Computed values

Q: What does DFT-PBEsol give for adsorbed atomic H on the (111) surface of Cu (Fm-3m) (unreconstructed, with the A step (close-packed, with a square microfacet), on the vicinal (557) surface with terraces 12.4 Å wide, one H per 7.6 Å of step, with H at the step, in an hcp hollow, bonded to 2 Cu of the step's edge and 1 Cu of the terrace)?
A: The z − z(unrelaxed step edge) is 0.91 Å, the lateral offset from the unrelaxed step edge toward the lower terrace is -0.70 Å and the nearest H–Cu separation is 1.72 Å.